Computed values

## Cs2Ta3I5Br4 (space group C2/m)
rev-vdW-DF2 results
density: 5.78 g/cm³
energy above competing phases: 11 meV/atom